Calculated properties

Formula  Space group  System  Functional  Result
Hg2SO4  P2/c  -3% biaxial strain in the (001) plane, other dimensions held  vdW-DF2  average electron effective mass 0.33 mₑ
ordered Ge₀.₇₅Sn₀.₂₅  P3̄m1  biaxial ε∥ = -1.6%, (0001) plane  GFN1-xTB (tight binding)  atomic volume 25.8 Å3/atom